{"formula": "CaFeNiSi2", "sg": "I-4m2, #119", "case": "neutral Si-on-Fe antisite, 45-atom cell, from the pure elements", "xc": "DFT-HSE06", "remark": "doubtful: it includes the strain energy of another functional's geometry", "formation energy E_f [eV]": -0.28}
{"formula": "Sc2InAl2N5", "sg": "Imm2, #44", "case": "neutral In-on-Al antisite (site 1 of 2), 50-atom cell, from the pure elements", "xc": "BLYP", "remark": "doubtful: it includes the strain energy of another functional's geometry", "formation energy E_f [eV]": 4.57}
{"formula": "PtAgF6", "sg": "R-3", "case": "neutral F vacancy, 32-atom cell, from the pure elements", "xc": "DFT-HSE06", "remark": "doubtful: it includes the strain energy of another functional's geometry", "formation energy E_f [eV]": 1.90}
{"formula": "CsSc3Cu2Te6", "sg": "C2/m", "case": "neutral Sc vacancy (6-fold site), 36-atom cell, from the pure elements", "xc": "SCAN+rVV10", "remark": "doubtful: it includes the strain energy of another functional's geometry", "formation energy E_f [eV]": 4.83}